DFT results

RPBE-D3//r²SCAN+rVV10 run on AlCl3 adsorbed on bare rutile TiO2(110), coverage 0.87 per nm², intact (remark: not checked against measurements; depends on the slab's thickness; counts from the monomer, though the vapour can be largely dimers) finished: E_slab+ads − E_slab − E_ads,free = -2.00 eV
ωB97X-D3(BJ) run on the gas-phase oxygen transfer MoO2Br2 + CO → MoOBr2 + CO2 finished: ΔS‡ for the triplet channel referenced to the isolated reactants (T = 298 K, p = 1 bar) = -126.8 J/(mol K), zero-point vibrational energy (ZPVE) contribution to the enthalpy of activation from the isolated reactants on the triplet surface = 1.0 kJ/mol
r²SCAN on HSE06 geometries run on monoclinic HfO2, In–vacancy complex (In_Hf–Vac_O), charge -2, spin 1/2, on the O site with 3 Hf at a mean 2.08 Å, about C1 symmetry, nucleus: O with 4 Hf at 2.13 to 2.26 Å, 2.2 Å from the atom with the most spin finished: nuclear quadrupole coupling constant of ¹⁷O = -0.32 MHz, ∫(ρ↑ − ρ↓) dV over the atom's Voronoi cell = 0.075 electrons
rev-vdW-DF2 run on reaction iPr-amd* + HI* → HiPr-amd* + I* on Co(0001), HiPr-amd: N,N'-diisopropylacetamidine, iPr-amd: N,N'-diisopropylacetamidinate (remark: not checked against measurements) finished: reaction energy with each species adsorbed separately = -1.71 eV
ωB97M-V//ωB97X-D3(BJ) run on gaseous Mo(CNMe), name: (methyl isocyanide)molybdenum (remark: spin-contaminated) finished: Mo 5s component of the MO hosting the attached electron after geometry relaxation of the anion = 81 %, Mo 4d component of the MO hosting the attached electron after geometry relaxation of the anion = 5 %, fraction of the relaxed anion's excess-electron orbital outside the occupied free-atom shells = 12 %, r_rms of the extra electron's orbital in the relaxed anion = 2.7 Å
r²SCAN-D4//ωB97X-D3(BJ) run on the gas-phase dissociative electron attachment e⁻ + SiH2FBr → SiH2F + Br⁻ (remark: not checked against measurements) finished: thermochemical threshold at 0 K = 0.74 eV
DFT-PBEsol run on rutile-phase TiO2 with 1 substitutional Si on the Ti sublattice per 8-formula-unit supercell, (110) film coherently strained to IrO2, space group Cm, axes of the ideal rutile cell with a ≤ b (remark: the same calculation in PBEsol on the r2SCAN+rVV10 structure missed its lab check; for one orientation of the dopants) finished: ion-clamped dielectric constant in the a direction = 6.80, electronic dielectric constant ε∞ along b = 6.80, ε∞ (E ∥ c) = 6.86
r²SCAN-D4/SMD//B3LYP-D4 with 12 explicit outer waters run on the aqueous equilibrium [AsO2(OH)2]⁻ + C2H4O2 ⇌ [AsO2(C2H3O2)(OH)]⁻ + H2O, ligand, in any protonation state: acetate (remark: not checked against measurements, and ωB97M-V/SMD's mean absolute error on binding constants is 1.8 log units; a species may have a lower form) finished: log K at 25 °C = -5.2
HSE06 on r²SCAN geometries run on amorphous In-Ga-O with In:Ga = 1:1, In atom (bonded to 6 O; 3.63 Å from the defect) at an O vacancy (charge 0; the missing O was bonded to 3 In; nearest metals In at 1.8 Å, In at 2.0 Å, In at 2.0 Å, Ga at 3.2 Å and In at 3.6 Å) (remark: such values missed their lab check, which had only other elements; a learned potential made the glass) finished: ¹¹⁵In quadrupolar coupling constant C_Q = -424 MHz
DFT-r2SCAN run on one fluorine atom introduced into the amorphous Ru50Ta50 structure, in one cell, at the highest saddle of the easiest endless path, with nearby atoms Ta 2.07, Ta 2.08, Ru 2.18 Å away (remark: a learned potential made the glass) finished: imaginary vibrational frequency of F in the fixed host (lowest of three modes) = 107 cm⁻¹, F vibrational frequency (host atoms fixed, middle of three modes) = 348 cm⁻¹, highest of the three local vibrational mode (LVM) frequencies of F in the frozen host = 481 cm⁻¹
transition-state theory on rev-vdW-DF2//r²SCAN+rVV10 run on TiN(100) (clean surface), reaction Mo(NtBu)2(NMe2)2 → Mo(NtBu)2(NMe2)* + NMe2* (Mo(NtBu)2(NMe2)2 = bis(tert-butylimido)bis(dimethylamido)molybdenum) at a full inhibitor layer of butylphosphonic acid (bound by BuPO3H2 → PC4H10O3* + ½ H2; 5.6 per nm²), less one molecule per cell,, surface cell area 1.78 nm², p = 10 Pa (remark: not checked against measurements; from a constrained structure, not a true saddle; the final products' energy is unknown; with estimated vibrations) finished: log10 of the net rate per site in s⁻¹ at 150 °C, ignoring competing reactions = -89.2, log10 of the net rate per site in s⁻¹ at 250 °C, ignoring competing reactions = -73.5, log10 of the net rate per site in s⁻¹ at 350 °C, ignoring competing reactions = -62.9
r²SCAN+rVV10 run on t-phase HfO2 (space group P42/nmc) with 6.25 cation% Sn, fully relaxed, single Hf30Sn2O64 SQS (remark: not checked against measurements) finished: K_VRH = 165 GPa, isotropic aggregate shear modulus, (GV + GR)/2 = 50 GPa
r²SCAN ΔSCF run on a-InGaZnO4 model prepared by cooling at 270 K/ps, In atom (neighbours O at 2.07, 2.12, 2.16 and 2.28 Å; H at 1.92 Å; nearest metal Ga at 3.11 Å; 1.92 Å from the defect) at an O vacancy holding one H (charge +1; as H on metal; the missing O was bonded to 2 In and 2 Zn; nearest metals In at 1.9 Å, In at 2.4 Å, Zn at 2.8 Å, Zn at 2.8 Å and Zn at 3.0 Å) (remark: not checked against measurements; a learned potential made the glass; without the cell's charged background, about 0.2 eV higher per unit of positive charge) finished: In 3d XPS binding energy shift vs. the mean over In atoms in the defect-free film = 0.42 eV
DFT-r2SCAN run on amorphous In-Zn oxide (In:Zn = 1:3), Zn atom (bonded to 4 O; 2.36 Å from the defect) at interstitial H (charge +1; as a hydroxyl; nearest metals Zn at 2.4 Å, Zn at 2.5 Å, Zn at 2.5 Å, Zn at 2.5 Å and In at 2.6 Å) (remark: such values missed their lab check; a learned potential made the glass) finished: ⁶⁷Zn quadrupole coupling C_Q (eQV_zz/h) = -25.2 MHz, quadrupolar asymmetry = 0.54
optB86b-vdW on r²SCAN geometries run on HfN (#225), Ag at the Hf position (Ag_Hf) (remark: not checked against measurements) finished: defect formation energy of dissolved Ag, chemical potentials fixed by bulk Ag and bulk Hf = 4.60 eV
r²SCAN+rVV10 run on bare Mo(110), reaction W(CO)6 → W(CO)5* + CO* (dissociative adsorption), 1.12 nm² cell finished: transition-state interatomic distance of the W–C bond broken in the reaction = 2.49 Å, lower bound on the imaginary frequency of the transition state = 59 cm⁻¹
PBE0-D3(BJ)//ωB97X-D3(BJ) run on gas-phase dissociative ionization e⁻ + MoOCl(NEtMe) → MoOCl + NEtMe⁺ (rearranged) + 2 e⁻ (remark: not checked against measurements; a ground state's spin is unsure) finished: thermochemical threshold at 0 K = 8.57 eV
transition-state theory on optB88-vdW//r²SCAN+rVV10 run on OH-terminated amorphous SiO2 (4.1 OH nm⁻²), isopropoxodimethylaluminium adsorbed on a full inhibitor layer of (dimethylamino)trimethylsilane (bound by SiMe3(NMe2) + H* → SiC3H9* + C2H7N; 2.8 per nm²), surface cell area 1.45 nm², p = 10 Pa (remark: not checked against measurements; one patch of a glass that a learned potential made; the slab has a lower form; with estimated vibrations) finished: log10 of the equilibrium fractional coverage by the intact molecule at 250 °C, ignoring reactions = -6.5
DFT-r2SCAN run on non-crystalline In–Ga–Zn oxide with [In]:[Ga]:[Zn] = 2:1:1, Ga atom (with a share of the trapped electrons; neighbours O at 1.84, 1.86 and 1.94 Å; nearest metal Ga at 2.47 Å; 2.68 Å from the defect) at an O vacancy holding one H (charge -1; as H on metal; the missing O was bonded to 1 In, 1 Ga and 2 Zn; nearest metals In at 1.8 Å, Zn at 2.0 Å, Zn at 2.3 Å, Ga at 2.7 Å and Ga at 3.5 Å) (remark: such values missed their lab check; a learned potential made the glass; it may ionize in a larger cell; metals trap two of the electrons, and in HSE06 such forms are almost never as stable as charge +1) finished: ⁷¹Ga quadrupole coupling constant (C_Q) = 24.0 MHz, quadrupolar asymmetry = 0.33
DFT-r2SCAN run on non-crystalline In–Ga–Zn oxide with [In]:[Ga]:[Zn] = 3:1:1, O atom (bonded to 3 In and 1 Zn; 3.76 Å from the defect) at interstitial H (charge +1; as a hydroxyl; nearest metals Zn at 2.5 Å, In at 2.7 Å, Zn at 2.7 Å, In at 2.8 Å and Zn at 2.8 Å) (remark: not checked against measurements; a learned potential made the glass; without the cell's charged background, about 0.2 eV higher per unit of positive charge; with the core hole its sign may differ) finished: ΔEB(O 1s, initial state) with respect to the pristine-film O average = -0.33 eV, initial-state O 1s core-level binding energy shift relative to the same atom in the defect-free structure = -0.01 eV
DFT-HSE06 run on α-Al2O3 (#167), Ru at the Al position (Ru_Al), spin state with total moment 1 μB for defect charge -2 and 2 μB for defect charge -3, metastable form of the defect at charge -2 (remark: one charge is never the lowest (negative U); such values missed their lab check) finished: reorganization energy in charge state -2, from the optimized geometry of charge state -3 = 1.84 eV, dimensionless Huang–Rhys coupling constant S for the defect relaxing in charge state -2 from its charge -3 geometry = 52, ħω_eff, charge state q = -2, along the -2/-3 configuration coordinate = 30 meV, reorganization energy in charge state -3, from the optimized geometry of charge state -2 = 1.91 eV, dimensionless Huang–Rhys coupling constant S for the defect relaxing in charge state -3 from its charge -2 geometry = 57, ħω_eff, charge state q = -3, along the -2/-3 configuration coordinate = 28 meV
DFT-r2SCAN run on Mn_Si substitutional defect at the (112) symmetric [1-10]-tilt grain boundary in C11b MoSi2, substituting for Si on the boundary plane, one solute atom per 0.82 nm² (remark: not checked against measurements; the solute relaxes over 1 Å off that site) finished: energy change on moving the solute from a substitutional site in bulk MoSi2 to the segregation site = -0.67 eV
DFT-HSE06 run on an As vacancy near the interface of Al2O3 on cation-terminated In0.5Ga0.5As(001), 1.9 Å into the In0.5Ga0.5As from interface 2, the lower cation-terminated (001) face of In0.5Ga0.5As against Al2O3, at a site bonded to 2 Ga + 2 In, Fermi level at the VBM of In0.5Ga0.5As, against grey As (remark: one site in one model; includes a wider rearrangement of the stack; not checked against measurements) finished: ΔEf, charge state +1 = 1.49 eV, ΔEf, charge state 0 = 2.32 eV, ΔEf, charge state -1 = 2.98 eV, ΔEf, charge state -2 = 4.66 eV
r²SCAN+rVV10 run on clean Cu(111) surface, reaction Mo(MeCp)(CO)2(NO) → Mo(MeCp)(CO)2* + NO* (Mo(MeCp)(CO)2(NO) = dicarbonyl(methylcyclopentadienyl)(nitrosyl)molybdenum), cell footprint 0.88 nm² (remark: a structure isn't fully relaxed) finished: Mo–N separation at the saddle point for the bond that breaks = 2.57 Å, lower bound on the imaginary frequency of the transition state = 164 cm⁻¹
DFT-PBEsol run on zinc-blende AlAs (#216), N hopping between interstitial positions, path: the lowest for long-range travel, charge -1 (remark: not checked against measurements) finished: lowest principal value of the elastic dipole difference, saddle point minus orientation-averaged ground state (positive = expansive) = -6.4 eV, middle eigenvalue of ΔP = P_saddle − ⟨P_ground state⟩, with ⟨ ⟩ the average over orientations (positive for lattice expansion) = -2.0 eV, largest eigenvalue of ΔPij = Pij(saddle) − ⟨Pij(ground state)⟩ averaged over orientations (positive for lattice expansion) = 3.0 eV
DFT-HSE06 run on Pd2Sn (#62), r²SCAN meta-GGA geometry, axes labelled c, a, b from longest to shortest finished: Sharvin conductance per unit area through the (001) plane = 0.454 ×10¹⁵ S/m², Sharvin conductance per unit area through the (100) plane = 0.537 ×10¹⁵ S/m², Sharvin conductance per unit area through the (010) plane = 0.569 ×10¹⁵ S/m², Sharvin conductance per unit area through the (110) plane = 0.569 ×10¹⁵ S/m², Sharvin conductance per unit area through the (101) plane = 0.499 ×10¹⁵ S/m², Sharvin conductance per unit area through the (011) plane = 0.544 ×10¹⁵ S/m²
r²SCAN+rVV10 run on H/Si0.5Ge0.5(100)-(2×1) at a coverage of one H on each dimer atom, etch step (*Ge)2(*SiH)GeH + OH(g) → (*Ge)2(*SiH)Ge• + H2O(g) (OH• taking H), computational cell spanning 1.22 nm² in the surface plane (remark: one random arrangement of the alloy) finished: ZPVE term in ΔEr (sep. reactants → sep. products) = 0.15 eV
DFT-HSE06 run on H_i near the interfaces of the HfO2/SiO2/Si(110) stack, 1.7 Å into the amorphous HfO2 from interface 3, the second interface of SiO2 with HfO2, bonded to 1 O at charge +1, bonded to 2 Hf at charge -1 (remark: one site in one model) finished: spin-only total magnetic moment of the supercell, charge state +1 = 0.00 μ_B, d_min of the H atom (bond to O, q = +1) = 0.961 Å, intrinsic atomic orbital (IAO) partial charge of H in charge state +1 = 0.40 e
LAK on r²SCAN geometries run on amorphous In-Zn-O with In:Zn = 1:1, O atom (bonded to 3 In and 1 Zn at 2.04 to 2.23 Å), quenched structure 3, no defects (remark: such values missed their lab check; a learned potential made the glass) finished: ¹⁷O NMR quadrupolar coupling parameter C_Q = 2.08 MHz
PBEsol on r²SCAN geometries run on extra strontium atom in fluorosilicate glass (SiOF) with F content of 7%, in charge state +2, EF = (E_VBM + E_CBM)/2, averaged over the most favourable site per cell (remark: not checked against measurements; the glass is a bond-switching model) finished: solution energy relative to bulk Sr = -2.12 eV, solution energy relative to a free Sr atom = -3.93 eV
r²SCAN+rVV10 run on GaMe3 adsorbed on fluorinated bixbyite In2O3(111), with 3.4 bridging F per nm², coverage 0.56 × 10¹⁴ cm⁻², molecular state (remark: at best metastable, as a reacted form is lower in r2SCAN+rVV10) finished: deformation energy of the surface = 0.32 eV, deformation energy of the adsorbate = 0.96 eV, adsorbate-slab interaction energy, excluding deformation energies = -2.69 eV, nonlocal dispersion component of E_ads = -0.47 eV
r²SCAN-D4//ωB97X-D3(BJ) run on gas-phase dissociative electron attachment e⁻ + MoCp(OMe)2 → Mo(OMe)2 + Cp⁻ (remark: not checked against measurements; a ground state's spin is unsure) finished: thermochemical threshold at 0 K = 2.12 eV